{"compound": "TiNbO4", "space_group": "P21/c", "method": "DFT (PBEsol)", "electronic density of states near the Fermi level (within about 0.4 eV) [states/eV per atom]": 0.511, "spin polarisation near the Fermi level [%]": 4.89, "maximum local spin moment [μB]": 0.046, "ΔE (vs. P4/mmm phase) [meV atom⁻¹]": -165.1}
{"compound": "MoNbGe2Si2", "space_group": "Pm", "system": "-0.75% (001) biaxial strain", "method": "DFT (PBE)", "electronic density of states near the Fermi level (within about 0.4 eV) [states/eV per atom]": 0.331, "strain-induced change in total energy [meV atom⁻¹]": 1.873, "mean in-plane stress σ∥ (positive = tensile) [GPa]": -2.562}
{"compound": "Co2NiSi6", "space_group": "Cmmm", "method": "DFT (r2SCAN)", "electronic density of states near the Fermi level (within about 0.4 eV) [states/eV per atom]": 0.252}
{"compound": "TiV2NbO8", "space_group": "Cmm2", "method": "DFT (LDA)", "electronic density of states near the Fermi level (within about 0.4 eV) [states/eV per atom]": 0.439, "spin polarisation near the Fermi level [%]": 66.58, "maximum local spin moment [μB]": 1.333}